First-principles data

We ran r2SCAN+D3(BJ) on Hf2SnSe6 (space group No. 164) (+0.5% (0001) biaxial strain) (remark: without LO-TO splitting) and found that its highest zone-center phonon frequency is 263 cm-1. We ran DFT (r2SCAN) on FrCs3Br4 (space group No. 65) (-0.75% (010) biaxial strain) (remark: without LO-TO splitting) and found that its highest zone-center phonon frequency is 86 cm-1. We ran DFT (PBEsol) on NiCu2Al3 (space group Cmmm) (remark: without LO-TO splitting) and found that its highest zone-center phonon frequency is 332 cm-1. When InGa3Sb4 (space group P-4m2) is calculated with DFT (PBEsol) (remark: without LO-TO splitting), the highest zone-center phonon frequency is 214 cm-1. We ran hybrid DFT (HSE06) on La2NiCu (space group No. 38) (remark: without LO-TO splitting) and found that its highest zone-center phonon frequency is 137 cm-1. When RbNaSe (space group No. 129) is calculated with DFT (r2SCAN) (remark: without LO-TO splitting), the highest zone-center phonon frequency is 200 cm-1. When MgCu2VTe4 (space group No. 121) (keeping the MgCu2SnTe4 lattice) is calculated with PET-OMat-S (machine-learned potential) (remark: without LO-TO splitting), the highest zone-center phonon frequency is 251 cm-1. We ran DFT (r2SCAN) on Cd3Hg2Zn3S8 (space group No. 156) (P = 4.5 GPa) (remark: without LO-TO splitting) and found that its highest zone-center phonon frequency is 364 cm-1. When Sc4Au3Tl (space group R-3m) (at 3 GPa) is calculated with hybrid DFT (HSE06) (remark: without LO-TO splitting), the highest zone-center phonon frequency is 222 cm-1. We ran PET-OMat-S+D3(BJ) (machine-learned potential) on Bi3SbSe2Te4 (space group No. 160) (ε_[1-100] = -0.75%, uniaxial) (remark: without LO-TO splitting) and found that its highest zone-center phonon frequency is 170 cm-1. We ran DFT (PBEsol) on BaSr3Zn2 (space group P4mm) (+2% uniaxial strain along [001]) (remark: without LO-TO splitting) and found that its highest zone-center phonon frequency is 114 cm-1. When HfZrSe2Te2 (space group No. 164) (-0.5% (0001) biaxial strain) is calculated with r2SCAN+D3(BJ) (remark: without LO-TO splitting), the highest zone-center phonon frequency is 234 cm-1. We ran DFT (PBEsol) on ScAgSSe (space group Cm) (-2% biaxial strain in the (010) plane) (remark: without LO-TO splitting) and found that its highest zone-center phonon frequency is 308 cm-1. We ran DFT (PBEsol) on Y3LiCu2 (space group No. 123) (remark: without LO-TO splitting) and found that its highest zone-center phonon frequency is 331 cm-1. When PtCoO2 (space group No. 166) (+1.2% (0001) biaxial strain) is calculated with DFT (r2SCAN) (remark: without LO-TO splitting), the highest zone-center phonon frequency is 728 cm-1. Measurements on unstrained PtCoO2 (delafossite, R-3m) find a highest zone-centre phonon of 728 cm⁻¹ (A1g, highest of Raman-active modes only, Raman scattering). We ran PET-MAD-S 1.6 (machine-learned potential) on Pd7Zn (space group No. 225) (remark: without LO-TO splitting) and found that its highest zone-center phonon frequency is 242 cm-1. We ran PET-OMAD-S (machine-learned potential) on BaCa2As2 (space group No. 164) (remark: without LO-TO splitting) and found that its highest zone-center phonon frequency is 205 cm-1. We ran DFT (PBEsol) on Li3TaO4 (space group No. 121) (keeping the Li3VO4 lattice) (remark: without LO-TO splitting) and found that its highest zone-center phonon frequency is 842 cm-1. When Ba3P2Se8 (space group No. 166) is calculated with r2SCAN+D3(BJ)-ATM (remark: without LO-TO splitting), the highest zone-center phonon frequency is 448 cm-1. When SrMnCoP2 (space group No. 119) (keeping the SrMnIrP2 lattice) is calculated with hybrid DFT (HSE06) (remark: without LO-TO splitting), the highest zone-center phonon frequency is 373 cm-1. We ran DFT (PBEsol) on Gd2Mn2Si5Ge (space group Amm2) (remark: without LO-TO splitting) and found that its highest zone-center phonon frequency is 458 cm-1. We ran DFT (LDA) on L12 TaIr3 (P = 8 GPa) (remark: without LO-TO splitting) and found that its highest zone-center phonon frequency is 191 cm-1. When Ag2MgSiO4 (space group No. 121) is calculated with DFT (PBEsol) (remark: without LO-TO splitting), the highest zone-center phonon frequency is 851 cm-1. We ran MACE-MPA-0 (machine-learned potential) on IrRhZnGa (space group F-43m) (remark: without LO-TO splitting) and found that its highest zone-center phonon frequency is 196 cm-1. We ran DFT (PBEsol) on BaAg2S2 (space group No. 139) (remark: without LO-TO splitting) and found that its highest zone-center phonon frequency is 267 cm-1. When Mg2Cd4S3Se3 (space group No. 156) is calculated with DFT (r2SCAN) (remark: without LO-TO splitting), the highest zone-center phonon frequency is 366 cm-1. We ran DFT (PBEsol) on AlHfZn (space group No. 107) (remark: without LO-TO splitting) and found that its highest zone-center phonon frequency is 272 cm-1. We ran hybrid DFT (HSE06) on SrCaNi2Zn (space group No. 44) (keeping the SrCaPd2Zn lattice) (remark: without LO-TO splitting) and found that its highest zone-center phonon frequency is 195 cm-1. When L10 TiAl (+1.2% shear, axes [001] and [110]) is calculated with hybrid DFT (HSE06) (remark: without LO-TO splitting), the highest zone-center phonon frequency is 301 cm-1. We ran DFT (PBEsol) on Ba4Cu (space group No. 221) (remark: without LO-TO splitting) and found that its highest zone-center phonon frequency is 117 cm-1. When TaNb2MoP4 (space group No. 25) is calculated with PET-OMat-S (machine-learned potential) (remark: without LO-TO splitting), the highest zone-center phonon frequency is 397 cm-1. We ran DFT (PBEsol) on ZrNiCuAl (space group F-43m) (+1.5% biaxial strain in the (001) plane) (remark: without LO-TO splitting) and found that its highest zone-center phonon frequency is 291 cm-1.